HfO2 (P42/nmc), (100) surface, 21.6 Å film / DFT (PBE) / average nearest-neighbour interatomic distance: 2.044 angstrom / film thickness measured between the outermost atomic centers: 20.56 angstrom / shortest interatomic contact: 2.006 angstrom
TaNbN(100) surface (P4/nmm), film 7.9 angstroms in thickness / DFT (PBE) / average nearest-neighbour interatomic distance: 2.131 angstrom / film thickness measured between the outermost atomic centers: 6.580 angstrom / shortest interatomic contact: 2.007 angstrom